Simulation summary

non-crystalline Ga-Zn oxide of metal composition Ga:Zn = 5:1, O atom (bonded to 3 Ga at 1.82 to 1.98 Å) (the lower in coupling of 2 such), defect-free, melt-quenched sample 6 by DFT (r2SCAN) (remark: such values missed their lab check; a learned potential made the glass) => ¹⁷O quadrupole coupling C_Q (eQV_zz/h) 5.21 MHz, EFG asymmetry parameter η 0.60
the reaction 3 MoH2Cp2(g) + SiCl4(g) + 14 H2(g) → Mo3Si(s) + 15 C2H4(g) + 4 HCl(g) by CCSD(T) with measured sublimation enthalpies and rev-vdW-DF2's formation energy of the solid => ΔHr at 298 K 1.00 eV
the gas-phase ion-pair formation e⁻ + AlCl2(dmp) → AlCl2⁻ + dmp⁺ (rearranged) + e⁻, dmp: 3-dimethylaminopropyl by CCSD(T)//ωB97X-D3(BJ) (remark: not checked against measurements) => thermochemical threshold at 0 K 7.42 eV
the gas-phase ligand exchange SiHCl3 + In(CH3)3 → SiHCl2CH3 + In(CH3)2Cl by r2SCAN-D4//ωB97X-D3(BJ) (remark: not checked against measurements) => enthalpy change of the reaction at 298 K -87.6 kJ mol⁻¹